With transition-state theory on CCSD(T)//PBE0-D3(BJ), we obtain for the gas-phase reaction Nb(NtBu)(NMe2)3 → Nb(NtBu)H(NMe2)2 + MeN=CH2 (remark: not checked against measurements; the saddle lies below the separated products) a log10 of the high-pressure rate constant in s⁻¹ (200 °C) of -6.1, a log10 of the high-pressure rate constant in s⁻¹ (300 °C) of -2.7 and a log10 of the high-pressure rate constant in s⁻¹ (400 °C) of -0.2.